[r²SCAN on HSE06 geometries] 3C-SiC [F-43m], vacancy of C next to a vacancy of Si, 3C polytype, charge +1, spin 3/2, about C3v symmetry (remark: a state with opposed spins is lower; not HSE06's ground state): total spin-up minus spin-down population of the C atoms = 2.83 electrons, total spin-up minus spin-down population of the Si atoms = 0.17 electrons